First-principles data

* h-BN in P63/mmc, No. 194, B_N-B_N associate, at the measured lattice, charge +1, spin 1/2, about Cs symmetry, nucleus: B with 2 N at 1.44 to 1.45 Å and 1 B at 1.79 Å, 1.79 Å from the atom with the most spin, mean of 2 alike: DD-PBE0 on HSE06 geometries isotropic ¹¹B hyperfine coupling a -8.78 MHz, axial ¹¹B hyperfine coupling b (A∥ = a + 2b) 0.61 MHz, quadrupole coupling eQVzz/h of ¹¹B 3.57 MHz, net spin on the atom (in its Voronoi cell) 0.006 electrons